Calculated properties

antipolar orthorhombic (Pbca) HfO2 with Y on 12.5% of the cation sites and compensating vacancies on 3.12% of the O sites (clamped to the polar phase's (111) plane at +2% biaxial strain, in its own lowest orientation, one quasi-random Hf28Y4O62 cell) was studied in r²SCAN (remark: not checked against measurements), where its film energy relative to the polar orthorhombic phase (Pca2_1) film equals -11.7 meV per formula unit.
ZrO$_{2}$, polar orthorhombic phase (Pca21) (clamped to the polar phase's (011) plane at +3% biaxial strain, in its own lowest orientation) was studied in DFT-LDA (remark: not checked against measurements), where its film energy relative to the polar orthorhombic phase (Pca2_1) film equals 0.0 meV per formula unit.